Calculated properties

formula; space group; system; theory; result
PtAu2CrO6; P21/c; -; r²SCAN+U; ΔEf -0.90 eV atom⁻¹
gallium ruthenium niobium oxide (GaRuNbO6); P-1, no. 2; -; r2SCAN; "density 6.27 g cm⁻³; energy above the convex hull of competing phases 14 meV/atom; atomization energy per atom 5.72 eV atom⁻¹; DOS at EF 0.17 per eV per atom"
B3AsP2; Imm2; -; HSE06; calculated band gap 1.83 eV
Ga2GeSb; R3m, no. 160; spin polarization neglected; r²SCAN+rVV10; "atomization energy per atom 3.27 eV atom⁻¹; DOS at EF 0.123 per eV per atom"